Simulation summary

crystal; case; functional; remark; energy of mixing from MoTe2 and MoSe2 as such sheets [meV/atom]
Mo3TeSe5; 2D sheet; WC; doubtful: the cell and its end members may not have kept one structure; 6.100